## GeIn2Te4 (R3m)
rev-vdW-DF2 results
density of states within about 0.4 eV of the Fermi level: 0.312 states/eV per atom

## CuBiOTe (P4/nmm), neutral vacant O site, 32 atoms/cell
PW91 results
density of states within about 0.4 eV of the Fermi level: 0.147 states/eV per atom

## GaAl₃ (Cmmm)
PBE+D3(BJ) results
density of states within about 0.4 eV of the Fermi level: 0.390 states/eV per atom

## Mo₆IrPt (Pm3̄)
AM05 results
density of states within about 0.4 eV of the Fermi level: 1.095 states/eV per atom